DFT results

Compound  Space group  Case  expt.  Method  Remark  Result
GeBi2Se2Te2  -  sheet  -  GGA-PBE  -  lattice parameter a 4.222 Å; distance between the outermost atomic planes 10.95 Å
GaAlAs₂  Pmn2₁  germanium-for-arsenic substitution (next to 3 Al and 1 Ga), 1 in 16  -  r²SCAN  -  lattice parameter a 4.019 Å; b-axis lattice constant 8.028 Å; unit-cell edge length c 5.674 Å; average distance from the dopant site to its 4 nearest neighbors 2.435 Å; atomic volume change ΔΩ/Ω0 0.256 %
HfTa₂NbC₄  P2/m  -  -  GGA-PBEsol  -  lattice parameter a 5.488 Å; b-axis lattice constant 3.166 Å; unit-cell edge length c 5.490 Å
Chevrel-phase Mo₆InSe₈  R-3  boron-for-selenium substitution (3-fold site), 1 in 16  -  GGA-PBEsol  -  lattice parameter a 9.479 Å; unit-cell edge length c 11.65 Å; average distance from the dopant site to its 3 nearest neighbors 2.104 Å; atomic volume change ΔΩ/Ω0 -0.875 %
HgZn₄Se₂STe₂  R3m  -  -  GGA-PBEsol  doubtful: the k-mesh, or the interpolation on it, may be too coarse  lattice parameter a 4.170 Å; unit-cell edge length c 50.48 Å; ρ_calc 5.945 g cm⁻³; average nearest-neighbour interatomic distance 2.477 Å; average distance d_avg from Se to the 4 nearest atoms 2.490 Å; average distance d_avg from S to the 4 nearest atoms 2.435 Å
calcite-type NaNO₃  -  -  a = 5.07, c = 16.829 Å (soda niter (calcite type), 298 K, X-ray diffraction)  r²SCAN  -  lattice parameter a 5.064 Å; unit-cell edge length c 16.26 Å
WMo₃S₇Te  P3m1  scandium-for-molybdenum substitution (site 3 of 3), 1 in 9  -  PBE+D3(BJ)  -  lattice parameter a 3.191 Å; unit-cell edge length c 24.77 Å; average distance from the dopant site to its 6 nearest neighbors 2.666 Å; atomic volume change ΔΩ/Ω0 0.736 %
1T-SnSSe  -  chlorine-for-sulfur substitution, 1 in 9  -  PBE+D3(BJ)  -  lattice parameter a 3.772 Å; unit-cell edge length c 5.898 Å; average distance from the dopant site to its 3 nearest neighbors 2.805 Å; atomic volume change ΔΩ/Ω0 0.850 %
Cu₂NF  P-4m2  -  -  GGA-PBE  -  lattice parameter a 2.941 Å; unit-cell edge length c 5.603 Å
TaMoN₂  P6₃/mmc  oxygen-for-nitrogen substitution, 1 in 16  -  GGA-PBE  -  lattice parameter a 2.907 Å; unit-cell edge length c 11.53 Å; average distance from the dopant site to its 6 nearest neighbors 2.283 Å; atomic volume change ΔΩ/Ω0 0.380 %
Cd₂ZnS₃  C2  -  -  GGA-PBEsol  -  lattice parameter a 12.68 Å; b-axis lattice constant 5.649 Å; unit-cell edge length c 8.012 Å; ρ_calc 4.719 g cm⁻³; average nearest-neighbour interatomic distance 2.391 Å; β (conventional cell) 108.7 degrees
Al  I4/mmm  Si substituting for Al, 1 in 36  -  r²SCAN  -  lattice parameter a 2.823 Å; unit-cell edge length c 3.978 Å; average distance from the dopant site to its 12 nearest neighbors 2.803 Å; atomic volume change ΔΩ/Ω0 -0.396 %